ZrTa3C4 (Pm-3m) by r2SCAN (remark: doubtful: it includes the strain energy of another functional's geometry) => E_mix (ref. ZrC and TaC, both Fm-3m) -4.562 meV/atom
Zr3TaC4 (Pm-3m, no. 221) by r2SCAN (remark: doubtful: it includes the strain energy of another functional's geometry) => E_mix (ref. ZrC and TaC, both Fm-3m) -15.03 meV/atom